HSE06 run on wurtzite GaN, Al–Ca defect pair (Al_Ga–Ca_Ga), charge 0, spin 1/2, about C1 symmetry, nucleus: N with 3 Ga at 1.96 to 1.98 Å and 1 Ca at 2.26 Å, with the most spin finished: ¹⁴N Fermi contact hyperfine constant = 28.0 MHz, nitrogen-14 anisotropic hyperfine parameter (A∥ − a)/2 = 36.0 MHz, ¹⁴N nuclear quadrupole coupling constant = 3.99 MHz, η_EFG = 0.02, Voronoi atomic spin population ρ = 0.765 electrons, PAW-sphere s spin population of the atom = 0.020 electrons
r²SCAN on HSE06 geometries run on wurtzite AlN, B–Hf defect pair (B_Al–Hf_Al), charge 0, spin 1/2, about C1 symmetry, nucleus: N with 4 Al at 1.89 to 1.92 Å, 3.54 Å from the atom with the most spin (remark: in a test radical the isotropic part was over 25% off the all-electron value) finished: ¹⁴N Fermi contact hyperfine constant = 23.2 MHz, nitrogen-14 anisotropic hyperfine parameter (A∥ − a)/2 = 1.33 MHz
HSE06 run on c-BN, C–vacancy defect pair (C_N–V_B), charge -1, spin 1/2, about Cs symmetry, nucleus: N with 4 B at 1.55 to 1.59 Å, 2.48 Å from the atom with the most spin, mean of 2 alike finished: ¹⁴N Fermi contact hyperfine constant = 4.82 MHz, nitrogen-14 anisotropic hyperfine parameter (A∥ − a)/2 = 1.69 MHz, ¹⁴N nuclear quadrupole coupling constant = 0.04 MHz, Voronoi atomic spin population ρ = 0.026 electrons, PAW-sphere s spin population of the atom = 0.002 electrons, local p-channel spin population (PAW-sphere projection) = 0.020 electrons
DD-PBE0 on HSE06 geometries run on A-La2O3, N–vacancy defect pair (N_O–V_La), charge -3, spin 1/2, on the O site with 6 La at a mean 2.73 Å, about C1 symmetry, nucleus: N with 5 La at 2.42 to 2.77 Å, part of the defect and with the most spin finished: ¹⁴N Fermi contact hyperfine constant = 15.7 MHz, nitrogen-14 anisotropic hyperfine parameter (A∥ − a)/2 = 37.0 MHz, ¹⁴N nuclear quadrupole coupling constant = 5.74 MHz, Voronoi atomic spin population ρ = 0.895 electrons
HSE06 run on β-Si3N4 (P63/m), B on Si's site next to Mg on Si's site, charge -2, spin 1/2, about Cs symmetry, nucleus: N with 1 B at 1.56 Å, 1 Si at 1.74 Å and 1 Mg at 2.00 Å, with the most spin finished: ¹⁴N Fermi contact hyperfine constant = 27.4 MHz, nitrogen-14 anisotropic hyperfine parameter (A∥ − a)/2 = 38.1 MHz, ¹⁴N nuclear quadrupole coupling constant = 5.07 MHz, η_EFG = 0.87, Voronoi atomic spin population ρ = 0.791 electrons, PAW-sphere s spin population of the atom = 0.020 electrons
r²SCAN on HSE06 geometries run on Si2N2O (Cmc21), Co on Si's site, charge -2, spin 3/2, about C1 symmetry, nucleus: N with 2 Si at 1.65 Å and 1 Co at 1.96 Å, 1.96 Å from the atom with the most spin, the higher in isotropic coupling's size of 2 such (remark: in a test radical the isotropic part was over 25% off the all-electron value) finished: ¹⁴N Fermi contact hyperfine constant = 6.23 MHz, nitrogen-14 anisotropic hyperfine parameter (A∥ − a)/2 = 0.95 MHz
PBEsol on HSE06 geometries run on HfZrO4 (Pc), N on O's site next to Ti on Hf's site, polar orthorhombic phase, Hf and Zr in alternate (001) planes, charge 0, spin 1/2, on the O site with 2 Hf and 1 Zr at a mean 2.11 Å, about C1 symmetry, nucleus: N with 1 Ti at 1.94 Å, 1 Hf at 2.26 Å and 1 Zr at 2.29 Å, part of the defect and with the most spin (remark: this charge is never the stable one) finished: ¹⁴N Fermi contact hyperfine constant = 15.6 MHz, nitrogen-14 anisotropic hyperfine parameter (A∥ − a)/2 = 32.3 MHz, ¹⁴N nuclear quadrupole coupling constant = 5.12 MHz, Voronoi atomic spin population ρ = 0.744 electrons
PBEsol on HSE06 geometries run on α-Al2O3 (R-3c), Ca on Al's site next to N on O's site, charge +1, spin 1/2, about C1 symmetry, nucleus: N with 1 O at 1.42 Å, 2 Al at 1.88 to 1.90 Å and 1 Ca at 2.40 Å, part of the defect and with the most spin (remark: this charge is never the stable one) finished: ¹⁴N Fermi contact hyperfine constant = 21.1 MHz, nitrogen-14 anisotropic hyperfine parameter (A∥ − a)/2 = 29.1 MHz, ¹⁴N nuclear quadrupole coupling constant = -6.21 MHz, Voronoi atomic spin population ρ = 0.521 electrons
HSE06 run on zircon-type HfSiO4, N–Ti defect pair (N_O–Ti_Hf), charge 0, spin 1/2, about Cs symmetry, nucleus: N with 1 Si at 1.73 Å, 1 Ti at 2.06 Å and 1 Hf at 2.31 Å, part of the defect and with the most spin finished: ¹⁴N Fermi contact hyperfine constant = 26.3 MHz, nitrogen-14 anisotropic hyperfine parameter (A∥ − a)/2 = 38.6 MHz, ¹⁴N nuclear quadrupole coupling constant = 5.62 MHz, η_EFG = 0.40, Voronoi atomic spin population ρ = 0.875 electrons, PAW-sphere s spin population of the atom = 0.020 electrons
HSE06 run on zircon (ZrSiO4), La–N defect pair (La_Zr–N_O), charge 0, spin 1, about Cs symmetry, nucleus: N with 1 Si at 1.79 Å, 1 Zr at 2.29 Å and 1 La at 2.67 Å, part of the defect and with the most spin (remark: the ground state is unsure) finished: ¹⁴N Fermi contact hyperfine constant = 21.0 MHz, nitrogen-14 anisotropic hyperfine parameter (A∥ − a)/2 = -20.9 MHz, ¹⁴N nuclear quadrupole coupling constant = -5.26 MHz, η_EFG = 0.03, Voronoi atomic spin population ρ = 1.695 electrons, PAW-sphere s spin population of the atom = 0.037 electrons
PBEsol on HSE06 geometries run on monoclinic ZrO2 (P21/c), N on O's site next to Ti on Zr's site, charge 0, spin 1/2, on the O site with 3 Zr at a mean 2.09 Å, about C1 symmetry, nucleus: N with 1 Ti at 1.96 Å and 2 Zr at 2.18 to 2.24 Å, part of the defect and with the most spin (remark: this charge is never the stable one) finished: ¹⁴N Fermi contact hyperfine constant = 13.6 MHz, nitrogen-14 anisotropic hyperfine parameter (A∥ − a)/2 = 31.8 MHz, ¹⁴N nuclear quadrupole coupling constant = 5.62 MHz, Voronoi atomic spin population ρ = 0.754 electrons